wurtzite AlN [P63mc], Sc on Al's site next to a vacancy of N, charge 0, spin 1/2, about Cs symmetry, nucleus: Sc with 4 N at 2.08 to 2.88 Å, part of the defect and with the most spin by PBEsol on HSE06 geometries (remark: not checked against measurements) → quadrupole coupling eQVzz/h of ⁴⁵Sc 25.5 MHz
4H-silicon carbide, pair made of carbon on the silicon site and a scandium-on-silicon substitution, 4H polytype, charge 0, spin 1/2, on the hexagonal site of Si and the quasi-cubic site of Si, about Cs symmetry, nucleus: Sc with 4 C at 2.10 to 2.23 Å, part of the defect, 3.0 Å from the atom with the most spin by HSE (remark: not checked against measurements; the sign means little, as η is near 1) → quadrupole coupling eQVzz/h of ⁴⁵Sc 10.9 MHz, field-gradient asymmetry η 0.92